Computed values

| compound | symmetry | functional | E_mix (ref. WH and MoH, both P63/mmc) [meV atom⁻¹] |
|---|---|---|---|
| MoW₂H₃ | Cmcm, orthorhombic | RPA@r²SCAN | 11.65 |